1. (110) surface of tantalum carrying 0.8 F per nm² on the terrace, etch step *TaF + *F → TaF2(g) (the Ta is an adatom, and takes F from the terrace), surface area of 1.23 nm² per cell: r2SCAN+rVV10 Bader charge of the reacting F atom at the transition state -0.77 e